Simulation summary

Crystal & Symmetry & Theory & Density [g/cm³] & E$_{hull}$ (compound itself excluded from the hull) [meV atom⁻¹] & Cohesive energy per atom [eV/atom] & Fermi-level density of states [per eV per atom] & experiment \\
\hline
plutonium disilicide (PuSi$_2$) & P6/mmm, No. 191 & DFT (r2SCAN) & 8.85 & -78 & 4.80 & 0.42 & density 9.18 g/cm³ (β, pycnometric) \\